Computed values

r²SCAN gives the (001) surface of Fe2SiO4 (Fddd) a surface formation energy of 0.39 J m-2.
r²SCAN+U predicts that TiAl2CoO6 (No. 146) has a density ρ of 4.54 g/cm^3 and a formation energy with respect to competing phases of 61 meV per atom.
r²SCAN gives Sc2YbS4 (001) (No. 62) a surface formation energy of 0.56 J m-2.
r²SCAN gives W2Ti3B4C3 (10-12) (No. 187) a surface formation energy of 2.71 J m-2.
r²SCAN predicts that AuCu2Ge (No. 51) has a mean atomic volume of 15.8 Å^3/atom.
r²SCAN+rVV10 gives La2FeTe4 (C2) a theoretical smallest valence-to-conduction band separation at the same k-point of 0.65 eV.
r²SCAN+U gives Ni2Y2O5 (No. 10) a magnetic moment per atom of 0.00 μB per atom.
GGA-PBEsol gives Nb2AlO6 (No. 136) a density ρ of 5.34 g/cm^3 and a formation energy with respect to competing phases of 37 meV per atom.
r²SCAN+rVV10 gives RuFeCo2S5 (No. 12) a density ρ of 5.37 g/cm^3, a formation energy with respect to competing phases of 152 meV per atom, a cohesive energy per atom of 4.55 eV per atom and a density of states at the Fermi level of 0.08 per eV per atom.
r²SCAN predicts that the (201) surface of Li5BO4 (Pmmn) has a surface formation energy of 0.76 J m-2.
r²SCAN+U predicts that MnNbO4 (I41md) has an energy advantage of parallel spin alignment over the best alternative arrangement of -15 meV per magnetic atom.
HSE predicts that SiS (No. 63) has a theoretical band gap Eg of 0.74 eV.